Simulation summary

formula	system	method	remark	¹⁷O C_Q [MHz]
melt-quenched amorphous InGaZnO<sub>4</sub> (quench rate 270 K/ps)	O atom (bonded to 1 Ga and 3 Zn; 3.13 Å from the defect) at an O vacancy (charge +2; the missing O was bonded to 2 In and 2 Zn; nearest metals In at 2.2 Å, In at 2.4 Å, Zn at 2.7 Å, Zn at 2.9 Å and Zn at 3.1 Å)	LAK on r2SCAN geometries	such values missed their lab check; a learned potential made the glass	1.67